Calculated properties

crystal; symmetry; case; functional; remark; ε∞ (isotropic average); zero-frequency electronic refractive index (directional average)
CsVOBrCl₃; P1, triclinic; (100) in-plane biaxial strain of +2%, no out-of-plane cell relaxation; r2SCAN+D3(BJ); doubtful; 3.116; 1.765
KScPo2; P63/mmc; -; SG4; doubtful; 10.70; 3.272